cleavage of the SiH3–CH2 bond in gas-phase CH2SiH3, parent molecule: silylmethyl radical; ωB97M-V//ωB97X-D3(BJ) (remark: not checked against measurements); bond dissociation energy at 0 K 4.22 eV
the gas-phase dissociation Si(OH)2(OMe)2 → Si(OH)2(OMe) + OCH3; ωB97M-V//ωB97X-D3(BJ) (remark: not checked against measurements); bond dissociation energy at 0 K 5.33 eV
reaction FeI2(CO)4(g) → FeI(CO)4(g) + I(g); r2SCAN-D4//ωB97X-D3(BJ) (remark: not checked against measurements); bond dissociation energy at 0 K 1.48 eV
the gas-phase dissociation MoCpH → MoCp + H; B2GP-PLYP-D3(BJ)//ωB97X-D3(BJ) (remark: not checked against measurements; a ground state's spin is unsure); bond dissociation energy at 0 K 3.18 eV